DFT results

the gas-phase reaction [Li(OH)]2 → 2 Li(OH) was studied in r²SCAN-D4//PBE0-D3(BJ) (remark: not checked against measurements), where its dissociation enthalpy at 298 K equals 256.4 kJ/mol.

the gas-phase reaction [Ga(NEt2)]2 → 2 Ga(NEt2) was studied in ωB97M-V//PBE0-D3(BJ) (remark: not checked against measurements), where its dissociation enthalpy at 298 K equals 77.9 kJ/mol, its Gibbs energy of reaction at 298 K and 1 bar equals 25 kJ/mol, its Gibbs energy of reaction at 500 K and 1 bar equals -14 kJ/mol and its Gibbs energy of reaction at 700 K and 1 bar equals -52 kJ/mol.

the gas-phase reaction [Cd(OiPr)2]2 → 2 Cd(OiPr)2 was studied in r²SCAN-D4//PBE0-D3(BJ) (remark: not checked against measurements), where its dissociation enthalpy at 298 K equals 148.9 kJ/mol.

Within r²SCAN-D4//PBE0-D3(BJ), the gas-phase reaction [Zr(OMe)4]2 → 2 Zr(OMe)4 (remark: not checked against measurements) is found to have a dissociation enthalpy at 298 K of 133.5 kJ/mol.

Within optB88-vdW//PBE0-D3(BJ), the gas-phase reaction Ti2I8 → 2 TiI4 (remark: not checked against measurements) is found to have a dissociation enthalpy at 298 K of 17.3 kJ/mol.

Within CCSD(T)//PBE0-D3(BJ), the gas-phase reaction [Zn(SiH3)2]2 → 2 Zn(SiH3)2 (remark: not checked against measurements) is found to have a dissociation enthalpy at 298 K of 37.0 kJ/mol.

the gas-phase reaction [InFCl2]2 → 2 InFCl2 was studied in CCSD(T)//PBE0-D3(BJ), where its dissociation enthalpy at 298 K equals 199.7 kJ/mol.

Within r²SCAN-D4//PBE0-D3(BJ), the gas-phase reaction [Ga(NHtBu)3]2 → 2 Ga(NHtBu)3 (remark: not checked against measurements) is found to have a dissociation enthalpy at 298 K of 163.4 kJ/mol.

the gas-phase reaction [BH2Et]2 → 2 BH2Et was studied in CCSD(T)//PBE0-D3(BJ) (remark: not checked against measurements), where its dissociation enthalpy at 298 K equals 132.4 kJ/mol.

the gas-phase reaction Zr2I8 → 2 ZrI4 was studied in RPBE//PBE0-D3(BJ) (remark: not checked against measurements), where its dissociation enthalpy at 298 K equals -36.8 kJ/mol.

the gas-phase reaction [Sr(OMe)2]2 → 2 Sr(OMe)2 was studied in ωB97M(2)//PBE0-D3(BJ) (remark: not checked against measurements), where its dissociation enthalpy at 298 K equals 235.9 kJ/mol.

the gas-phase reaction W2O2F8 → 2 WOF4 was studied in ωB97M(2)//PBE0-D3(BJ) (remark: not checked against measurements), where its dissociation enthalpy at 298 K equals 70.3 kJ/mol.

Within ωB97M-V//PBE0-D3(BJ), the gas-phase reaction [B(NH2)3]2 → 2 B(NH2)3 (remark: not checked against measurements; the dimer is a loose pair) is found to have a dissociation enthalpy at 298 K of 14.0 kJ/mol, a Gibbs energy of reaction at 298 K and 1 bar of -32 kJ/mol, a Gibbs energy of reaction at 500 K and 1 bar of -63 kJ/mol and a Gibbs energy of reaction at 700 K and 1 bar of -93 kJ/mol.

the gas-phase reaction [Al(OH)3]2 → 2 Al(OH)3 was studied in ωB97M(2)//PBE0-D3(BJ) (remark: not checked against measurements), where its dissociation enthalpy at 298 K equals 237.4 kJ/mol.

Within r²SCAN-D4//PBE0-D3(BJ), the gas-phase reaction [CdF2]2 → 2 CdF2 (remark: not checked against measurements) is found to have a dissociation enthalpy at 298 K of 136.6 kJ/mol.

the gas-phase reaction [Zn(NHtBu)2]2 → 2 Zn(NHtBu)2 was studied in PBE0-D3(BJ) (remark: not checked against measurements), where its dissociation enthalpy at 298 K equals 157.7 kJ/mol and its reaction entropy at 298 K and 1 bar equals 228 J/(mol K).